First-principles data

## PtNiGe2 (Pmn21), (100) surface, 7.2 Å film
SevenNet-l3i5 (machine-learned potential) results
E_surf: 1.06 J/m²

## Ga₄AlSb₅ (1 0 0) (No. 44), 4.3-Å-thick slab
LDA results
E_surf: 0.56 J/m²

## scheelite-type YVO4 (I41/a)
revPBE results
remark: doubtful: it includes the strain energy of another functional's geometry
heat of formation: -2.92 eV/atom

## LiI (10-10) (No. 186), 7.9-Å-thick slab
PBE+D2 results
remark: doubtful: it includes the strain energy of another functional's geometry
E_surf: 0.23 J/m²

## CdCl2, Br substituting for Cl in a sheet, 1 in 24
GGA-PBEsol results
conduction band minimum below the vacuum level: 3.97 eV

## AlTaO4 (C2/m)
r²SCAN results
heat of formation: -3.24 eV/atom

## GaTeCl (No. 58), isolated sheet, 3 monolayers
r²SCAN+D3(BJ) results
⟨d_NN⟩: 2.331 angstrom
separation of the outermost nuclei along the surface normal: 19.63 angstrom
average layer spacing d_avg: 7.219 angstrom

## InVC₂ (No. 186)
PET-OMat-S (machine-learned potential) results
cell volume per atom: 14.1 Å³/atom

## NbSi2 (P3212)
rev-vdW-DF2 results
D(E) averaged from about 0.4 eV below to about 0.4 eV above E_F: 0.324 states/eV per atom

## KInTe₂ (No. 140), Zn-for-In substitution (Zn_In), 1 out of 8
LDA results
remark: doubtful: it includes the strain energy of another functional's geometry
ΔE_sub: 0.89 eV

## GdYN₂ (1 1 0) (No. 123), 4.9-Å-thick slab
GGA-PBEsol results
vacuum work function: 2.54 eV

## MnPdGe (10-10) (No. 189), 16.3-Å-thick slab
r²SCAN results
theoretical electronic band gap: 0.00 eV

## CuTeBr (No. 70), isolated sheet, 1 ML
SevenNet-0+D3(BJ) (machine-learned potential) results
cleavage energy E_cl: 0.42 J/m²

## Cu3Au-type TaIr₃, neutral C interstitial (Cᵢ), simulation box of 32 atoms
r²SCAN results
maximum atomic displacement in the host lattice: 0.068 angstrom

## W₃Mo₄ (No. 12)
GGA-PBEsol results
minimum nearest-neighbour distance: 2.712 angstrom

## Zn₂SeTe (11-20) (No. 160), 8.3-Å-thick slab
GGA-PBEsol results
conduction band minimum below the vacuum level: 3.68 eV